Calculated properties

crystal & space group & theory & remark & formation energy from the elements [eV per atom] \\
\hline
In2Al4Te5Se & Cm, no. 8 & r²SCAN+D3(BJ) & - & -0.48 \\
Ba3Cd4Au4 & Immm & LDA & doubtful: it includes the strain energy of another functional's geometry & -0.50 \\
Ag2MoBr6 & R-3 & LDA & doubtful: it includes the strain energy of another functional's geometry & -0.64 \\
Rb2GeClI2Br & Immm & HSE06 & - & -1.31 \\